{"formula": "D019 WCo3", "case": "Li substituting for Co (Li_{Co}), 1/18 substitution", "xc": "PBEsol+DMFT", "highest long-lived on-site d-electron moment in the paramagnetic (PM) phase [Bohr magnetons]": 0.244, "largest unscreened (instantaneous) d-shell local moment [Bohr magnetons]": 1.464}